Calculated properties

Crystal	Space group	System	Method	Remark	Result
alpha-ZnP2O6	C2/c	N on O's site, site 8f at 0.15 0.49 0.46, in the growth that favours it most	r2SCAN with HSE06 band edges	further charges may be stable	formation energy at the VBM for charge state 0 2.27 eV; formation energy at the VBM for charge state -1 4.74 eV
SnMgGe₂Cl₈	#2	-	r2SCAN+rVV10	-	energy of exfoliation 16.8 meV/Å²; exfoliation energy per atom 67 meV per atom; E_exf (unrelaxed layer) 23.5 meV/Å²
MgS (magnesium sulphide)	#160	phosphorus atom occupying a sulfur lattice site, site 3a at 0 0 0.31	r2SCAN with HSE06 band edges	-	trap level Et − Ev (0/-) 2.04 eV; trap depth Ec − Et (0/-) 2.49 eV
ZrSc₄O(100) surface	#15	top layer a half layer of Sc, then O	r2SCAN	-	work function φ 2.81 eV